* m-HfO2, V_O–W_Hf pair, charge -1, spin 3/2, on the O site with 3 Hf at a mean 2.08 Å, about C1 symmetry, nucleus: W with 5 O at 2.02 to 2.68 Å, part of the defect and with the most spin: DD-PBE0 on HSE06 geometries (remark: transition-metal guests' couplings missed their lab check; the orbital term is left out, and may be large; the isotropic part lacks core polarization) axial ¹⁸³W hyperfine coupling b (A∥ = a + 2b) 2.09 MHz
* ordered Hf0.5Zr0.5O2 in Pc, Y_Hf–W_Hf pair, polar orthorhombic phase, Hf and Zr in alternate (001) planes, charge 0, spin 1/2, about C1 symmetry, nucleus: W with 7 O at 1.89 to 2.25 Å, part of the defect and with the most spin: PBEsol on HSE06 geometries (remark: transition-metal guests' couplings missed their lab check; the orbital term is left out, and may be large; the isotropic part lacks core polarization) axial ¹⁸³W hyperfine coupling b (A∥ = a + 2b) -30.7 MHz